compound; system; functional; remark; IR intensity per cell with the field normal to the surface [km/mol]
clean Si(001)-(2×1) surface; band of the scissor of SiH2 bonded to Cl and Si (one mode per cell) at the reacting site after the step SiH3Cl(g) → SiH2Cl* + H* (at the two atoms of one dimer (bare Si and bare Si)), lateral cell size 2.4 nm²; PBEsol; "not checked against measurements; the product may have lower forms"; 24